Relaxed structures from a DFT study of interstitial O near the interface of SiO2 on 4H-SiC(11-20)

They can include metastable forms and reference structures, such as a clean host or a free molecule. Learned potentials proposed many of the starting structures, and made any amorphous part.

A periodic cell (C80H4O58Si106), relaxed in r2SCAN:
248
Lattice="10.6618 0 0 0 10.0772 0 0.455 0.5969 26.1351" pbc="T T T"
C 8.103 2.126 0.512
Si 2.803 0.173 0.622
C 2.822 2.094 0.584
C 4.551 7.093 0.649
C 6.416 9.534 0.605
Si 8.119 0.225 0.703
Si 4.571 5.202 0.708
C 10.05 7.235 0.729
Si 6.344 7.638 0.653
Si 1.019 2.649 0.765
Si 6.33 2.738 0.76
C 0.935 4.545 0.77
C 6.338 4.61 0.803
Si 9.922 5.366 0.772
C 1.085 9.528 0.751
Si 1.175 7.683 0.881
Si 9.023 2.743 2.129
Si 0.128 0.185 2.221
Si 5.45 0.164 2.158
Si 3.7 2.683 2.184
C 3.688 4.567 2.232
C 7.271 7.123 2.212
Si 3.721 7.727 2.245
Si 9.049 7.785 2.225
C 3.677 9.632 2.195
C 9.015 9.672 2.22
C 0.123 2.07 2.259
C 5.465 2.052 2.251
C 9.03 4.635 2.256
Si 1.914 5.177 2.281
Si 7.251 5.238 2.296
C 1.985 7.047 2.364
C 2.801 2.073 3.743
C 8.14 2.102 3.714
C 6.362 9.63 3.721
Si 2.807 0.181 3.752
Si 8.133 0.208 3.755
Si 1.019 2.693 3.793
Si 6.357 2.696 3.777
C 1.023 4.575 3.811
C 6.354 4.586 3.801
Si 4.583 5.213 3.776
Si 9.916 5.226 3.795
C 4.615 7.113 3.77
C 9.92 7.129 3.774
Si 1.041 7.733 3.819
Si 6.384 7.746 3.759
C 1.033 9.623 3.762
Si 0.143 0.18 5.311
Si 5.473 0.18 5.288
C 0.14 2.072 5.327
C 5.473 2.072 5.311
Si 3.695 2.695 5.3
Si 9.027 2.706 5.287
C 3.695 4.586 5.314
C 9.027 4.593 5.32
Si 1.921 5.215 5.333
Si 7.25 5.222 5.323
C 1.929 7.112 5.343
C 7.26 7.118 5.302
Si 3.707 7.737 5.309
Si 9.032 7.747 5.31
C 3.697 9.627 5.299
C 9.022 9.638 5.296
Si 8.14 0.184 6.842
C 8.141 2.079 6.832
Si 6.362 2.698 6.849
C 6.364 4.588 6.85
C 4.594 7.114 6.844
C 9.924 7.119 6.846
Si 6.369 7.742 6.839
C 6.362 9.63 6.836
Si 2.812 0.18 6.853
C 2.811 2.074 6.853
Si 1.033 2.698 6.868
C 1.034 4.587 6.867
Si 4.589 5.217 6.851
Si 9.922 5.222 6.851
Si 1.04 7.74 6.868
C 1.034 9.628 6.854
C 0.151 2.077 8.415
C 5.477 2.074 8.389
Si 3.699 2.694 8.405
Si 9.035 2.701 8.378
C 3.702 4.584 8.391
C 9.035 4.59 8.38
Si 1.929 5.218 8.4
Si 7.257 5.222 8.375
C 1.932 7.114 8.399
C 7.26 7.118 8.374
Si 3.706 7.74 8.383
Si 9.037 7.742 8.382
C 3.699 9.628 8.402
C 9.03 9.63 8.382
Si 0.149 10.259 8.401
Si 5.477 10.257 8.392
C 8.149 2.074 9.915
Si 6.367 2.696 9.921
C 1.046 4.586 9.938
C 6.371 4.587 9.903
Si 4.593 5.213 9.924
Si 9.937 5.218 9.909
C 4.599 7.113 9.912
C 9.938 7.113 9.915
Si 1.046 7.741 9.933
Si 6.376 7.752 9.909
C 1.037 9.63 9.944
C 6.358 9.635 9.939
Si 8.142 10.256 9.925
C 2.82 2.068 9.963
Si 1.049 2.698 9.965
Si 2.815 10.254 9.963
Si 9.058 2.69 11.443
C 9.049 4.582 11.431
Si 7.288 5.252 11.4
C 7.298 7.126 11.418
Si 3.709 7.74 11.439
Si 9.063 7.752 11.449
C 5.476 2.068 11.476
C 10.832 2.087 11.53
Si 3.7 2.678 11.529
C 3.695 4.561 11.462
Si 1.929 5.215 11.478
C 1.935 7.113 11.471
C 3.692 9.629 11.527
C 9.04 9.632 11.458
Si 5.467 10.255 11.519
Si 10.82 10.267 11.491
C 8.126 2.034 12.938
Si 6.444 2.792 12.874
C 6.41 4.638 12.903
C 4.659 7.04 12.9
C 1.054 4.615 13.041
Si 4.61 5.17 12.961
Si 9.929 5.223 12.958
C 9.945 7.111 12.999
Si 6.413 7.714 12.954
Si 1.057 7.769 13.005
C 1.03 9.64 13.036
C 6.359 9.578 13.024
Si 8.106 10.209 12.995
C 2.832 2.076 13.112
Si 1.038 2.711 13.123
Si 2.838 10.257 13.138
O 5.883 2.719 14.397
Si 8.931 2.702 14.436
Si 3.788 7.603 14.368
C 9.016 4.576 14.469
Si 7.263 5.205 14.456
C 7.267 7.06 14.503
C 2.006 7.198 14.54
Si 9.011 7.673 14.525
C 8.991 9.53 14.494
Si 10.699 10.199 14.53
C 10.664 2.009 14.613
C 3.673 4.672 14.576
Si 1.894 5.357 14.565
C 3.728 9.391 14.618
Si 5.479 10.034 14.644
Si 3.261 2.843 14.772
C 5.368 1.633 15.02
H 8.493 9.914 15.393
H 2.041 2.907 15.564
O 4.273 2.028 15.785
O 6.329 4.88 15.802
O 0.907 5.038 15.822
O 4.76 6.923 15.771
O 8.349 2.338 15.947
Si 9.964 5.285 15.921
O 9.676 6.902 15.86
O 6.155 9.187 15.92
O 0.612 9.489 15.886
O 10.879 2.365 16.041
Si 4.745 5.174 15.965
Si 6.385 7.616 16.015
Si 1.746 8.344 16.012
O 3.136 9.25 15.978
Si 9.561 2.782 16.952
O 9.523 4.408 17.223
O 4.263 4.847 17.449
O 1.54 7.506 17.373
O 6.946 7.233 17.488
O 9.56 2.044 18.352
Si 7.131 8.017 18.925
O 8.55 8.809 18.947
Si 4.495 4.357 18.977
Si 1.647 7.776 18.963
O 5.803 8.928 19.056
O 3.857 2.914 19.223
O 3.207 8.118 19.182
O 6.069 4.314 19.327
O 0.548 8.904 19.343
O 3.846 10.502 19.588
Si 4.379 9.02 19.811
Si 9.246 2.088 19.93
O 3.757 5.398 19.949
O 1.366 6.475 19.892
Si 9.753 9.175 19.996
Si 3.29 1.772 20.2
O 1.681 1.918 20.242
O 7.702 2.446 20.181
O 7.167 7.067 20.214
O 9.588 0.623 20.466
Si 6.819 3.705 20.636
O 10.146 3.156 20.737
Si 2.441 5.701 20.836
Si 0.978 2.928 21.297
O 7.704 4.849 21.336
O 1.748 4.35 21.366
O 9.658 8.363 21.38
O 4.562 8.608 21.365
Si 7.147 6.326 21.648
O 5.74 3.284 21.736
O 3.692 1.816 21.766
O 2.978 6.6 22.078
O 5.627 6.344 22.213
Si 4.381 7.366 22.39
Si 4.967 2.221 22.652
O 1.007 2.279 22.79
O 8.094 6.972 22.787
Si 8.958 8.34 22.831
O 5.886 0.943 22.958
O 7.957 9.567 23.131
Si 7.17 0.671 23.908
O 8.066 2.029 23.914
O 4.402 7.941 23.895
O 4.516 2.892 24.037
O 10.037 3.768 24.035
O 10.128 8.295 23.955
Si 0.855 3.128 24.159
O 2.217 4.023 24.33
O 7.591 4.566 24.426
Si 8.639 3.304 24.735
Si 3.631 3.675 25.12
Si 3.962 8.372 25.376
Si 10.304 8.992 25.398
O 6.466 10.483 25.371
O 4.316 5.104 25.521
Si 7.771 5.804 25.493
O 7.453 7.429 25.46
O 0.971 9.967 25.522
O 3.871 10.01 25.481
O 9.15 10.126 25.517
O 0.758 2.461 25.636
H 6.012 2.894 25.733
O 9.382 5.66 25.666
O 2.476 7.757 25.697
H 1.917 5.537 26.035

A periodic cell (C80H4O58Si106), relaxed in r2SCAN:
248
Lattice="10.6618 0 0 0 10.0772 0 0.455 0.5969 26.1351" pbc="T T T"
C 8.081 2.088 0.526
Si 2.81 0.132 0.624
C 2.825 2.053 0.58
Si 8.116 0.195 0.743
Si 4.566 5.161 0.707
C 4.554 7.052 0.657
C 10.041 7.21 0.7
Si 6.349 7.592 0.662
C 6.416 9.494 0.69
Si 1.022 2.62 0.789
Si 6.318 2.704 0.777
C 0.942 4.515 0.782
C 6.337 4.572 0.824
Si 9.928 5.334 0.771
C 1.088 9.496 0.758
Si 1.167 7.652 0.876
Si 9.024 2.716 2.134
Si 5.46 0.123 2.209
Si 0.135 0.161 2.227
Si 3.702 2.649 2.183
C 3.693 4.534 2.238
C 7.279 7.091 2.222
Si 3.726 7.695 2.247
Si 9.055 7.757 2.218
C 3.685 9.598 2.199
C 9.027 9.644 2.242
C 0.126 2.045 2.282
C 5.464 2.014 2.267
C 9.037 4.609 2.264
Si 1.921 5.15 2.288
Si 7.257 5.209 2.309
C 1.986 7.02 2.362
Si 2.813 0.156 3.748
C 2.805 2.049 3.742
C 8.146 2.079 3.723
Si 8.144 0.184 3.768
Si 1.024 2.673 3.802
Si 6.363 2.672 3.785
C 1.032 4.554 3.823
C 6.364 4.562 3.818
Si 4.592 5.188 3.779
Si 9.925 5.204 3.804
C 4.625 7.088 3.771
C 9.93 7.105 3.772
Si 1.05 7.711 3.817
Si 6.394 7.72 3.767
C 1.042 9.599 3.763
C 6.374 9.602 3.754
Si 0.154 0.164 5.306
Si 5.485 0.161 5.298
C 0.146 2.055 5.332
C 5.482 2.055 5.321
Si 3.704 2.678 5.291
Si 9.036 2.69 5.292
C 3.707 4.569 5.319
C 9.04 4.577 5.339
Si 1.933 5.2 5.34
Si 7.263 5.202 5.339
C 1.942 7.094 5.341
C 7.275 7.097 5.31
Si 3.72 7.719 5.304
Si 9.045 7.728 5.311
C 3.709 9.608 5.291
C 9.036 9.62 5.303
Si 2.824 0.169 6.831
Si 8.154 0.173 6.84
C 2.819 2.063 6.834
C 8.15 2.068 6.839
C 4.613 7.101 6.836
Si 6.387 7.727 6.842
C 1.048 9.616 6.843
C 6.379 9.616 6.837
Si 1.042 2.688 6.861
Si 6.373 2.688 6.855
C 1.048 4.576 6.881
C 6.38 4.577 6.875
Si 4.604 5.207 6.854
Si 9.936 5.211 6.873
C 9.941 7.106 6.852
Si 1.056 7.728 6.861
C 0.155 2.073 8.4
C 5.488 2.07 8.395
Si 3.71 2.693 8.372
Si 9.042 2.697 8.383
C 3.72 4.581 8.396
C 9.053 4.585 8.42
Si 1.944 5.215 8.414
Si 7.277 5.214 8.406
C 1.952 7.109 8.389
C 7.284 7.108 8.379
Si 3.728 7.731 8.367
Si 9.058 7.733 8.389
C 3.718 9.619 8.367
C 9.047 9.623 8.376
Si 0.161 10.256 8.378
Si 5.493 10.252 8.375
C 2.817 2.072 9.899
C 8.152 2.078 9.92
Si 1.045 2.705 9.938
Si 6.377 2.7 9.935
Si 4.617 5.218 9.932
C 4.631 7.11 9.89
C 9.962 7.111 9.926
Si 1.071 7.741 9.916
Si 6.407 7.738 9.912
C 1.052 9.633 9.91
C 6.385 9.628 9.911
Si 2.828 10.256 9.901
Si 8.161 10.256 9.91
C 1.062 4.591 9.968
C 6.397 4.588 9.952
Si 9.951 5.22 9.965
Si 3.7 2.705 11.425
C 1.973 7.127 11.438
C 7.331 7.118 11.438
Si 3.752 7.732 11.414
C 3.721 9.622 11.435
C 9.058 9.627 11.436
Si 5.485 10.266 11.442
Si 10.824 10.282 11.442
C 5.471 2.084 11.474
C 10.807 2.106 11.487
Si 9.038 2.71 11.454
C 3.725 4.585 11.472
C 9.076 4.597 11.538
Si 1.959 5.24 11.509
Si 7.298 5.225 11.49
Si 9.1 7.739 11.468
C 8.087 2.033 12.94
C 2.77 2.073 12.905
C 4.718 7.057 12.878
Si 6.352 2.717 13.023
Si 1.054 2.77 13.025
C 6.413 4.598 13.039
Si 4.638 5.183 13.011
C 10.004 7.133 13.03
Si 1.118 7.783 12.973
Si 6.457 7.752 12.954
C 6.363 9.639 12.964
C 1.043 9.66 12.965
Si 8.128 10.226 12.953
Si 2.81 10.275 12.953
C 1.124 4.665 13.129
Si 9.994 5.251 13.107
Si 3.919 7.735 14.345
Si 3.602 2.631 14.433
Si 8.952 2.66 14.382
C 3.808 9.581 14.413
C 9.045 9.606 14.441
Si 10.735 10.313 14.436
C 10.747 2.114 14.492
C 7.349 7.187 14.524
C 2.141 7.301 14.455
Si 5.521 10.267 14.54
C 5.395 2.079 14.553
C 3.773 4.534 14.597
C 8.972 4.542 14.604
Si 7.268 5.326 14.562
Si 9.125 7.754 14.569
Si 2.077 5.399 14.655
H 8.562 9.995 15.345
H 2.922 2.116 15.634
O 4.792 7.32 15.691
Si 1.886 8.622 15.818
O 6.245 9.515 15.808
O 3.211 9.589 15.773
O 0.711 9.725 15.797
O 8.56 2.264 15.949
O 0.446 2.564 15.865
O 5.538 2.726 15.865
O 6.398 5.078 15.923
O 9.953 7.201 15.898
Si 6.33 7.867 15.934
Si 4.984 4.293 16.034
O 9.439 4.652 16.023
O 1.276 5.269 16.075
Si 9.769 3.151 16.647
Si 0.47 6.493 16.797
O 1.566 7.704 17.074
O 6.968 7.517 17.37
O 4.283 4.534 17.459
O 9.834 3.182 18.234
O 10.955 6.17 18.376
Si 6.776 7.976 18.911
Si 4.281 4.193 19.037
O 5.193 8.292 19.026
O 7.852 9.144 19.248
O 9.657 0.843 19.316
O 3.797 2.674 19.259
Si 0.963 7.269 19.433
O 2.486 7.884 19.354
O 10.516 8.444 19.455
Si 9.33 2.392 19.568
O 5.796 4.358 19.563
O 3.607 10.206 19.579
O 7.756 2.631 19.826
O 3.289 5.2 19.825
Si 3.827 8.637 19.826
Si 9.327 9.45 19.87
O 7.172 6.834 19.961
Si 3.207 1.526 20.217
O 1.601 1.656 20.349
Si 6.811 3.671 20.619
O 1.096 6.402 20.808
O 10.101 2.929 20.88
Si 2.347 5.425 21.141
Si 0.919 2.633 21.439
O 7.708 4.792 21.354
O 4.11 8.338 21.392
Si 7.291 6.339 21.488
O 9.33 9.457 21.491
O 1.749 4.007 21.582
O 3.708 1.665 21.744
O 5.934 2.978 21.755
O 5.865 6.511 22.23
O 3.271 6.03 22.329
O 8.435 7.116 22.32
Si 4.414 7.176 22.47
Si 4.948 2.104 22.655
Si 8.91 8.588 22.785
O 0.944 1.994 22.938
O 5.72 0.785 23.117
O 7.682 9.357 23.471
O 7.95 1.952 23.94
O 4.424 7.839 23.935
O 10.128 8.435 23.86
Si 7.019 0.617 24.049
O 4.489 2.924 23.96
O 9.999 3.63 24.028
Si 0.807 2.981 24.217
O 2.155 3.905 24.364
O 7.59 4.533 24.427
Si 8.587 3.225 24.73
Si 3.611 3.63 25.103
Si 3.958 8.317 25.388
Si 10.307 9 25.366
O 4.29 5.062 25.526
Si 7.781 5.743 25.521
O 7.465 7.364 25.475
O 0.986 9.95 25.523
O 3.853 9.953 25.479
O 6.38 10.565 25.544
O 9.155 10.126 25.552
O 0.698 2.405 25.724
H 5.984 2.92 25.741
O 9.396 5.594 25.669
O 2.468 7.71 25.701
H 1.926 5.5 26.045

A periodic cell (C80H4O58Si106, charge +2), relaxed in HSE06:
248
Lattice="10.6618 0 0 0 10.0772 0 0.455 0.5969 26.1351" pbc="T T T"
C 8.103 2.121 0.532
Si 2.796 0.166 0.633
C 2.822 2.086 0.596
C 6.412 9.529 0.609
Si 8.115 0.219 0.717
Si 4.571 5.196 0.724
C 4.549 7.085 0.662
C 10.049 7.229 0.744
Si 6.342 7.63 0.665
Si 1.021 2.644 0.771
Si 6.329 2.734 0.772
C 0.935 4.54 0.785
C 6.335 4.603 0.826
Si 9.923 5.361 0.788
C 1.077 9.522 0.758
Si 1.173 7.679 0.896
Si 9.021 2.736 2.134
Si 0.125 0.179 2.225
Si 5.449 0.156 2.159
Si 3.699 2.676 2.188
C 3.686 4.559 2.247
C 7.271 7.117 2.226
Si 3.72 7.721 2.249
Si 9.047 7.78 2.231
C 3.675 9.624 2.205
C 9.014 9.666 2.234
C 5.462 2.043 2.262
C 0.12 2.063 2.268
C 9.028 4.628 2.272
Si 1.914 5.169 2.288
Si 7.251 5.233 2.307
C 1.986 7.039 2.379
C 8.137 2.095 3.723
C 6.359 9.624 3.729
Si 2.803 0.175 3.75
Si 8.129 0.203 3.755
C 2.797 2.066 3.751
Si 1.016 2.687 3.791
Si 6.354 2.689 3.775
C 1.02 4.568 3.822
C 6.351 4.579 3.814
Si 4.582 5.207 3.777
Si 9.915 5.221 3.799
C 4.615 7.107 3.779
C 9.919 7.122 3.784
Si 1.039 7.727 3.82
Si 6.382 7.74 3.76
C 1.031 9.617 3.77
Si 0.139 0.176 5.303
Si 5.469 0.174 5.278
C 0.135 2.066 5.332
C 5.468 2.066 5.315
Si 3.691 2.69 5.292
Si 9.024 2.701 5.279
C 3.692 4.58 5.321
C 9.024 4.587 5.329
Si 1.92 5.211 5.329
Si 7.249 5.216 5.32
C 7.26 7.112 5.31
Si 3.704 7.731 5.302
Si 9.029 7.742 5.306
C 3.694 9.62 5.303
C 9.02 9.632 5.302
C 1.929 7.106 5.351
Si 2.806 0.175 6.837
Si 8.136 0.18 6.829
C 8.136 2.073 6.835
Si 6.359 2.694 6.832
Si 4.586 5.212 6.841
Si 9.92 5.218 6.842
C 4.593 7.108 6.847
Si 6.366 7.736 6.83
C 6.36 9.623 6.838
C 2.805 2.069 6.855
Si 1.029 2.694 6.856
C 1.03 4.582 6.871
C 6.359 4.582 6.856
C 9.923 7.113 6.85
Si 1.036 7.735 6.858
C 1.03 9.623 6.855
C 5.468 2.067 8.381
C 10.806 2.072 8.415
Si 3.693 2.691 8.386
Si 9.031 2.698 8.36
C 3.696 4.579 8.392
C 9.03 4.586 8.382
Si 1.925 5.215 8.387
Si 7.256 5.218 8.361
C 1.93 7.11 8.4
C 7.26 7.112 8.377
Si 3.702 7.733 8.365
Si 9.035 7.737 8.368
C 3.696 9.623 8.396
C 9.027 9.625 8.381
Si 5.471 10.252 8.369
Si 10.805 10.256 8.382
C 8.143 2.071 9.913
Si 1.038 2.699 9.943
Si 6.365 2.695 9.88
C 1.039 4.584 9.938
C 6.366 4.584 9.906
Si 4.588 5.208 9.906
Si 9.931 5.217 9.892
C 4.599 7.107 9.908
C 9.935 7.11 9.913
Si 1.042 7.737 9.915
Si 6.374 7.74 9.893
C 1.03 9.627 9.938
C 6.361 9.626 9.933
Si 2.804 10.252 9.927
Si 8.143 10.253 9.903
C 2.808 2.065 9.96
C 5.459 2.061 11.445
Si 9.054 2.695 11.42
C 9.043 4.582 11.43
Si 7.282 5.24 11.389
C 7.298 7.121 11.427
Si 3.704 7.731 11.412
Si 9.069 7.744 11.433
C 10.823 2.086 11.526
Si 3.683 2.683 11.498
C 3.688 4.56 11.461
Si 1.921 5.216 11.461
C 1.935 7.113 11.467
C 3.69 9.627 11.501
C 9.034 9.627 11.452
Si 5.46 10.245 11.46
Si 10.813 10.268 11.466
Si 6.463 2.77 12.785
C 8.114 2.035 12.945
C 6.392 4.6 12.918
Si 4.595 5.165 12.948
Si 9.93 5.228 12.942
C 4.662 7.033 12.889
Si 6.405 7.698 12.939
C 1.056 4.621 13.04
C 9.953 7.113 12.992
Si 1.06 7.773 12.986
C 1.025 9.646 13.025
C 6.342 9.601 13.02
Si 8.121 10.211 12.973
C 2.831 2.078 13.124
Si 1.018 2.716 13.1
Si 2.807 10.244 13.061
O 5.67 2.524 14.272
Si 3.799 7.602 14.347
Si 8.95 2.721 14.419
Si 7.266 5.214 14.442
C 9.015 4.589 14.457
C 7.262 7.071 14.502
C 2.024 7.237 14.537
Si 9.024 7.671 14.513
C 8.988 9.531 14.476
Si 10.695 10.211 14.514
C 10.667 2.024 14.604
C 3.658 4.686 14.591
Si 1.874 5.395 14.558
C 3.752 9.425 14.563
Si 5.531 9.894 14.653
Si 3.204 2.897 14.77
C 5.287 1.624 15.067
H 8.51 9.913 15.386
H 2.074 2.816 15.685
O 6.298 4.82 15.738
O 4.297 1.964 15.788
O 0.905 5.062 15.813
O 4.778 6.944 15.773
O 9.673 6.909 15.848
O 8.331 2.345 15.912
Si 9.959 5.295 15.917
O 3.131 9.376 15.867
O 0.609 9.517 15.87
O 10.856 2.404 16.004
Si 4.739 5.199 15.982
Si 6.413 7.6 16.047
Si 1.766 8.404 16.003
O 6.194 9.199 15.955
Si 9.54 2.791 16.946
O 9.5 4.414 17.198
O 4.286 4.82 17.444
O 1.618 7.576 17.357
O 6.962 7.228 17.499
O 9.54 2.044 18.325
Si 4.504 4.359 19.005
Si 1.658 7.807 18.972
Si 7.134 8.014 18.964
O 8.544 8.806 18.953
O 5.796 8.91 19.041
O 3.863 2.918 19.215
O 3.205 8.166 19.206
O 6.075 4.319 19.333
O 0.527 8.903 19.315
O 3.898 0.453 19.593
Si 4.394 9.04 19.842
Si 9.254 2.099 19.921
O 3.751 5.421 19.922
O 1.375 6.486 19.855
Si 9.75 9.178 20.005
Si 3.311 1.783 20.222
O 1.706 1.925 20.249
O 7.716 2.471 20.157
O 7.163 7.057 20.227
O 9.59 0.632 20.436
Si 6.83 3.713 20.649
O 10.171 3.165 20.695
Si 2.44 5.72 20.823
Si 0.991 2.943 21.293
O 1.754 4.368 21.34
O 7.704 4.858 21.348
O 9.662 8.386 21.392
O 4.585 8.622 21.381
O 5.75 3.276 21.732
Si 7.148 6.33 21.675
O 3.709 1.827 21.779
O 2.98 6.625 22.051
O 5.625 6.355 22.222
Si 4.38 7.376 22.403
Si 4.983 2.228 22.674
O 1.006 2.311 22.786
O 8.1 6.99 22.79
Si 8.965 8.354 22.848
O 5.9 0.956 22.983
O 7.964 9.577 23.146
Si 7.181 0.676 23.935
O 8.077 2.028 23.947
O 4.382 7.936 23.906
O 4.524 2.91 24.045
O 10.133 8.302 23.967
O 10.038 3.769 24.056
Si 0.856 3.137 24.17
O 2.22 4.024 24.349
O 7.593 4.561 24.455
Si 8.645 3.305 24.762
Si 3.633 3.675 25.134
Si 3.954 8.366 25.391
Si 10.305 8.989 25.414
O 6.475 10.481 25.394
O 4.314 5.098 25.546
Si 7.772 5.794 25.521
O 7.451 7.414 25.483
O 3.87 10 25.501
O 9.148 10.116 25.538
O 0.763 2.46 25.643
O 0.967 9.963 25.552
H 6.009 2.892 25.746
O 9.38 5.646 25.693
O 2.472 7.752 25.717
H 1.915 5.534 26.049

A periodic cell (C80H4O58Si106, charge +1, net moment 1 μB), relaxed in HSE06:
248
Lattice="10.6618 0 0 0 10.0772 0 0.455 0.5969 26.1351" pbc="T T T"
C 8.103 2.12 0.534
Si 2.797 0.164 0.635
C 2.824 2.085 0.596
C 6.412 9.528 0.612
Si 8.115 0.217 0.721
Si 4.571 5.196 0.728
C 4.549 7.085 0.661
C 10.05 7.228 0.744
Si 6.342 7.629 0.668
Si 1.022 2.643 0.774
Si 6.33 2.733 0.776
C 0.936 4.538 0.787
C 6.336 4.603 0.828
Si 9.923 5.359 0.792
C 1.077 9.521 0.758
Si 1.174 7.677 0.897
Si 9.022 2.735 2.139
Si 0.126 0.177 2.229
Si 5.449 0.154 2.164
Si 3.699 2.674 2.191
C 3.687 4.558 2.248
C 7.272 7.115 2.226
Si 9.048 7.778 2.235
C 3.675 9.623 2.205
C 9.014 9.664 2.235
C 5.463 2.042 2.264
C 0.121 2.061 2.268
C 9.029 4.626 2.274
Si 1.914 5.168 2.292
Si 7.252 5.231 2.312
Si 3.72 7.719 2.252
C 1.986 7.038 2.378
C 8.138 2.094 3.723
C 6.36 9.622 3.73
Si 2.804 0.173 3.755
Si 8.13 0.201 3.76
C 2.798 2.065 3.751
Si 1.017 2.685 3.796
Si 6.355 2.687 3.781
C 1.021 4.567 3.822
C 6.353 4.578 3.815
Si 4.582 5.205 3.782
Si 9.916 5.22 3.804
C 4.617 7.105 3.779
C 9.921 7.121 3.784
Si 1.04 7.726 3.824
Si 6.383 7.739 3.764
C 1.032 9.615 3.77
Si 0.14 0.174 5.309
Si 5.47 0.173 5.285
C 0.136 2.064 5.332
C 5.469 2.064 5.316
Si 3.692 2.688 5.298
Si 9.025 2.699 5.286
C 3.693 4.578 5.321
C 9.025 4.586 5.329
Si 1.921 5.208 5.335
Si 7.25 5.214 5.326
C 1.93 7.104 5.35
C 7.261 7.111 5.309
Si 3.706 7.73 5.307
Si 9.031 7.74 5.311
C 3.695 9.619 5.303
C 9.021 9.63 5.302
Si 2.808 0.173 6.844
Si 8.138 0.178 6.836
C 8.137 2.072 6.834
Si 6.36 2.692 6.842
Si 4.588 5.21 6.847
Si 9.921 5.216 6.849
C 4.594 7.106 6.845
C 9.925 7.111 6.849
Si 6.368 7.734 6.836
C 6.361 9.622 6.837
C 2.807 2.067 6.853
Si 1.03 2.691 6.862
C 1.032 4.58 6.871
C 6.361 4.581 6.855
Si 1.038 7.733 6.864
C 1.031 9.621 6.855
C 0.146 2.07 8.414
C 5.472 2.067 8.385
Si 3.695 2.688 8.393
Si 9.032 2.695 8.368
C 3.699 4.577 8.39
C 9.032 4.584 8.381
Si 1.927 5.212 8.393
Si 7.257 5.215 8.369
C 1.932 7.107 8.398
C 7.261 7.111 8.375
Si 3.704 7.731 8.371
Si 9.036 7.735 8.374
C 3.696 9.621 8.396
C 9.028 9.623 8.38
Si 5.472 10.251 8.378
Si 10.806 10.254 8.389
C 8.145 2.069 9.911
Si 6.366 2.691 9.902
C 1.042 4.581 9.935
C 6.369 4.582 9.903
Si 4.591 5.205 9.912
Si 9.934 5.214 9.898
C 4.6 7.105 9.905
C 9.937 7.107 9.91
Si 1.044 7.734 9.921
Si 6.375 7.741 9.898
C 1.031 9.624 9.937
C 6.359 9.626 9.932
Si 2.807 10.251 9.937
Si 8.142 10.251 9.91
C 2.812 2.062 9.955
Si 1.042 2.694 9.952
Si 9.054 2.69 11.429
C 9.046 4.58 11.426
Si 7.284 5.242 11.393
C 7.298 7.124 11.421
Si 3.707 7.73 11.418
Si 9.066 7.743 11.436
C 5.468 2.062 11.458
C 10.827 2.083 11.524
Si 3.691 2.674 11.504
C 3.692 4.556 11.456
Si 1.927 5.21 11.466
C 1.936 7.108 11.463
C 3.69 9.623 11.5
C 9.033 9.625 11.451
Si 5.462 10.248 11.475
Si 10.812 10.265 11.473
Si 6.443 2.771 12.849
C 8.12 2.035 12.936
C 6.399 4.615 12.905
Si 4.604 5.166 12.948
Si 9.933 5.22 12.943
C 4.661 7.034 12.883
Si 6.402 7.711 12.941
C 1.059 4.611 13.034
C 9.952 7.107 12.988
Si 1.06 7.764 12.99
C 1.023 9.638 13.021
C 6.335 9.6 13.021
Si 8.107 10.214 12.974
C 2.836 2.067 13.102
Si 1.036 2.705 13.107
Si 2.812 10.24 13.075
O 5.793 2.631 14.348
Si 3.793 7.601 14.345
Si 8.947 2.709 14.42
Si 7.264 5.212 14.439
C 9.016 4.581 14.454
C 7.264 7.069 14.49
C 2.017 7.213 14.531
Si 9.019 7.669 14.508
C 8.984 9.528 14.47
Si 10.691 10.203 14.511
C 10.672 2.015 14.603
C 3.671 4.677 14.571
Si 1.89 5.368 14.553
C 3.736 9.405 14.564
Si 5.494 9.981 14.661
Si 3.264 2.854 14.763
C 5.397 1.64 15.143
H 8.496 9.908 15.376
H 2.057 2.871 15.58
O 4.274 2.01 15.789
O 6.319 4.866 15.764
O 0.909 5.052 15.807
O 4.767 6.937 15.758
O 9.673 6.903 15.842
O 8.357 2.34 15.924
Si 9.965 5.29 15.906
O 6.168 9.189 15.925
O 3.118 9.338 15.882
O 0.596 9.493 15.865
O 10.878 2.385 16.005
Si 4.744 5.186 15.962
Si 6.395 7.606 16.02
Si 1.756 8.381 15.992
Si 9.567 2.788 16.937
O 9.521 4.411 17.198
O 4.28 4.843 17.438
O 1.593 7.562 17.359
O 6.949 7.244 17.484
O 9.577 2.053 18.329
Si 7.123 8.021 18.938
Si 4.495 4.372 18.983
Si 1.644 7.809 18.962
O 8.534 8.817 18.952
O 5.787 8.917 19.047
O 3.854 2.933 19.22
O 3.189 8.174 19.209
O 6.062 4.331 19.334
O 0.518 8.91 19.318
O 3.892 0.461 19.601
Si 4.382 9.045 19.835
Si 9.258 2.108 19.911
O 3.743 5.428 19.917
O 1.364 6.496 19.865
Si 9.739 9.188 19.997
O 7.719 2.486 20.138
Si 3.307 1.795 20.216
O 7.161 7.066 20.212
O 1.701 1.929 20.255
O 9.578 0.64 20.44
Si 6.828 3.721 20.635
O 10.164 3.167 20.712
Si 2.435 5.725 20.818
Si 0.988 2.949 21.295
O 1.749 4.375 21.345
O 7.701 4.867 21.338
O 9.657 8.397 21.39
O 4.57 8.629 21.38
O 5.768 3.273 21.736
Si 7.144 6.341 21.655
O 3.708 1.844 21.777
O 2.977 6.623 22.054
O 5.624 6.364 22.212
Si 4.375 7.38 22.396
Si 4.984 2.234 22.669
O 1.009 2.314 22.79
O 8.092 6.996 22.779
Si 8.959 8.358 22.842
O 5.892 0.957 22.99
O 7.959 9.58 23.152
Si 7.175 0.678 23.937
O 4.38 7.934 23.904
O 8.073 2.029 23.95
O 4.526 2.917 24.043
O 10.125 8.302 23.967
O 10.037 3.767 24.062
Si 0.857 3.138 24.173
O 2.22 4.026 24.354
O 7.594 4.561 24.458
Si 8.644 3.304 24.766
Si 3.634 3.675 25.136
Si 3.954 8.363 25.39
Si 10.302 8.987 25.414
O 6.473 10.482 25.398
O 4.315 5.098 25.548
Si 7.773 5.794 25.524
O 7.452 7.414 25.484
O 3.869 9.998 25.501
O 9.148 10.116 25.54
O 0.765 2.459 25.644
O 0.966 9.96 25.551
H 6.01 2.894 25.747
O 9.38 5.646 25.695
O 2.471 7.751 25.717
H 1.916 5.533 26.051
